La2TaVO8 (No. 119) by vdW-DF-cx -> formation energy referenced to the I41/amd phases of LaVO4 and LaTaO4 2.814 meV atom⁻¹